1. hafnium copper carbide Hf3CuC (space group Cmcm), (110) slab, film thickness 9.5 Å: r²SCAN WF 3.22 eV
2. δ-chromium metal, substitutional Lu atom (Lu_Cr) (14-fold site), x_Lu = 12.5%: SCAN N(E) within ~0.4 eV of EF 1.046 states/eV per atom
3. Sc4Ni6SiGe (space group P-3m1): LDA theoretical energy gap 0.00 eV
4. chalcopyrite copper aluminum sulfide, Pt dopant on an Al site (Pt_Al), substituted fraction x = 1/8: r²SCAN (remark: doubtful: the moment doesn't fit the electron count, so bands are partly filled on this k-mesh) cell spin magnetic moment 1.667 μB, largest local spin magnetic moment μ_spin 0.510 μB